First-principles data

Compound; Symmetry; Theory; Result
Y4N2S3; C2/c; DFT-r2SCAN; "convex hull distance ΔE_hull 44 meV per atom; cohesive energy (E_coh) 6.08 eV/atom; theoretical density 4.44 g/cm3"
intermetallic SrPt₄Ga₆; P6̄m2, #187; DFT-r2SCAN; "shear modulus G 39.2 GPa; Young's modulus of elasticity 107 GPa; Poisson ratio 0.36; theoretical density 11.2 g/cm3; bulk modulus 132 GPa; universal anisotropy index (5G_V/GR + KV/KR − 6) 0.45"